Calculated properties

Q: What does GGA-PBEsol give for Ti substituting for Cr in RbCdCrCl6 (space group P312) (1 in 6)?
A: The total spin magnetic moment of the cell is 16 Bohr magnetons and the largest single-site spin moment (m_max) is 2.730 Bohr magnetons.

Q: What does r²SCAN+rVV10 give for Ni replacing Cr (Ni_{Cr}) in Cr1 Na1 Se2 (space group P-3m1) (substituted fraction x = 1/9)?
A: The total spin magnetic moment of the cell is 25 Bohr magnetons and the largest single-site spin moment (m_max) is 3.060 Bohr magnetons.

Task: estimate the LDA result for a neutral H interstitial in LiYB4H16 (space group P-42m) (44-atom cell).
Answer: total spin magnetic moment of the cell 1 Bohr magnetons and largest single-site spin moment (m_max) 0.209 Bohr magnetons

Q: What does HSE06 give for a neutral Al-on-As antisite (next to 1 Al, 1 Ga and 2 In) in In2GaAl3As6 (space group P31m) (36-atom cell) (remark: doubtful)?
A: The total spin magnetic moment of the cell is 0.500 Bohr magnetons and the largest single-site spin moment (m_max) is 0.069 Bohr magnetons.

Task: estimate the GGA-PBEsol result for As substituting for S (site 1 of 2) in SrB2S4 (space group P2/m) (1 in 16).
Answer: total spin magnetic moment of the cell 1 Bohr magnetons and largest single-site spin moment (m_max) 0.318 Bohr magnetons

Task: estimate the r²SCAN result for a neutral vacant Te site (Vac_{Te}) (4-fold site) in Cd1 Rb1 Tb1 Te3 (space group Cmcm) (36-atom simulation cell) (remark: not the ground state).
Answer: total spin magnetic moment of the cell 36 Bohr magnetons and largest single-site spin moment (m_max) 5.819 Bohr magnetons

Q: What does PBEsol+SOC give for Re replacing Zn (Re_{Zn}) in Te1 Zn1 (space group P6₄22) (substituted fraction x = 1/12) (remark: doubtful: the moment doesn't fit the electron count, so bands are partly filled on this k-mesh)?
A: The total spin magnetic moment of the cell is 0.736 Bohr magnetons, the largest single-site spin moment (m_max) is 0.541 Bohr magnetons and the largest magnitude of the atomic orbital moment μ_L is 0.144 Bohr magnetons.

Q: What does r²SCAN+D3(BJ) give for Au replacing Ge (Au_{Ge}) in Ge1 S2 (space group P4₂/nmc) (substituted fraction x = 1/8)?
A: The total spin magnetic moment of the cell is 1 Bohr magnetons and the largest single-site spin moment (m_max) is 0.104 Bohr magnetons.

Task: estimate the r²SCAN result for P replacing S (P_{S}) (next to 1 Hf and 2 Sn) in a sheet of Hf1 S4 Sn1 (12.5% P-doped).
Answer: total spin magnetic moment of the cell 1 Bohr magnetons and largest single-site spin moment (m_max) 0.507 Bohr magnetons

Task: estimate the r²SCAN result for Ba substituting for Rb in RbTlBr3 (space group R-3) (1 in 6) (remark: doubtful: the moment doesn't fit the electron count, so bands are partly filled on this k-mesh).
Answer: total spin magnetic moment of the cell 0.556 Bohr magnetons and largest single-site spin moment (m_max) 0.140 Bohr magnetons

Q: What does r²SCAN+rVV10 give for I replacing S (I_{S}) (site 7 of 8) in S8 Sn3 Ti1 (space group P3m1) (substituted fraction x = 1/24) (remark: doubtful)?
A: The total spin magnetic moment of the cell is 0.350 Bohr magnetons and the largest single-site spin moment (m_max) is 0.085 Bohr magnetons.

Q: What does GGA-PBEsol give for Pt replacing Sn (Pt_{Sn}) in Ag2 S4 Sn1 Zn1 (space group I-42m) (substituted fraction x = 1/4) (remark: doubtful)?
A: The total spin magnetic moment of the cell is 0.355 Bohr magnetons and the largest single-site spin moment (m_max) is 0.041 Bohr magnetons.